Simulation summary

lone Bi adatom on stepped Cu(111) at the B step (triangular microfacet)
functional: transition-state theory on r²SCAN+rVV10
remark: this method missed its lab check on barriers; only a scale, as the barrier is under 3 kT
per-path rate constant for adatom hopping on the terrace at 25 °C: 3.1e+11 s⁻¹
per-path rate constant for adatom hopping on the terrace at 100 °C: 4e+11 s⁻¹
per-path rate constant for adatom hopping on the terrace at 250 °C: 5.2e+11 s⁻¹
per-path rate constant for adatom hopping on the terrace at 400 °C: 6e+11 s⁻¹

single Al adatom at an Ag-substituted B-type step of Al(111), with every second edge atom replaced by Ag
functional: transition-state theory on PBEsol with r²SCAN+rVV10's prefactor
remark: the same calculation in r2SCAN+rVV10 missed its lab check on barriers; the adatom is metastable, as it's lower once it enters or rearranges the surface; the added element's arrangement is assumed
per-path rate constant for adatom hopping on the terrace at 25 °C: 1.2e+10 s⁻¹
per-path rate constant for adatom hopping on the terrace at 100 °C: 3.4e+10 s⁻¹

one Mo adatom at the A step of Au(111), the step with a square microfacet
functional: transition-state theory on PBEsol with r²SCAN+rVV10's prefactor
remark: the same calculation in r2SCAN+rVV10 missed its lab check on barriers; the adatom is metastable, as it's lower once it enters or rearranges the surface; only a scale, as the barrier is under 3 kT
per-path rate constant for adatom hopping on the terrace at 250 °C: 1.3e+11 s⁻¹
per-path rate constant for adatom hopping on the terrace at 400 °C: 2.2e+11 s⁻¹

a single Ag adatom at an A step (with a square microfacet) of Ir(111)
functional: transition-state theory on PBEsol with r²SCAN+rVV10's prefactor
remark: the same calculation in r2SCAN+rVV10 missed its lab check on barriers; only a scale, as the barrier is under 3 kT
per-path rate constant for adatom hopping on the terrace at 250 °C: 9.6e+10 s⁻¹
per-path rate constant for adatom hopping on the terrace at 400 °C: 1.7e+11 s⁻¹